Compound, Space group, System, Method, dNN(H–Hf) at q = +1 [Å], off-center displacement of H (charge state +1) [Å]
1T-hafnium disulfide, P-3m1, hydrogen incorporated on the sulfur sublattice, r2SCAN+rVV10, 2.26, 0.77